Calculated properties

| formula | case | method | remark | result |
|---|---|---|---|---|
| W at the coincidence interface of Cu(111) with Si-terminated 3C-SiC(111) | one solute atom per 0.72 nm², matched at 13:9 surface cells, rotated by 13.9°, SiC strained by -1.4% and -1.4% | r2SCAN | not checked against measurements; an idealized interface, with no sites tried inside the SiC; the conductor would break within itself first; includes a transfer of charge that parted faces wouldn't have | free-surface segregation energy of a solute from a substitutional site in bulk Cu to the SiC fracture surface (negative if bound) 0.15 eV |
| F at the Cu/TiN coincidence phase boundary with (111) planes facing each other and Ti-terminated TiN | 1 solute per 0.66 nm², 4:3 surface unit cell match, twist angle 30°, TiN strain -2.4% and -2.4% | r2SCAN | not checked against measurements; an idealized interface, with no sites tried inside the TiN; the conductor would break within itself first | free-surface segregation energy of a solute from a substitutional site in bulk Cu to the TiN fracture surface (negative if bound) -4.74 eV |
| argon segregated at the Cu(111)∥Ru(0001) coincidence interface | 1 solute per 0.72 nm², 13:12 surface unit cell match, twist angle 16.1°, Ru strain -2.7% and -2.7% | r2SCAN | not checked against measurements; an idealized interface, with no sites tried inside the Ru; the conductor would break within itself first | solute free-surface segregation energy, Cu fracture surface vs bulk Cu substitutional site (negative if favourable) -6.03 eV |
| Hf-doped Σ17(410)[001] symmetric tilt grain boundary in fcc Cu | solute coverage of one atom per 0.79 nm² | r2SCAN | not checked against measurements | free surface segregation energy E_seg (bulk Cu substitutional reference, most stable site on either fracture surface, exothermic negative) -0.32 eV |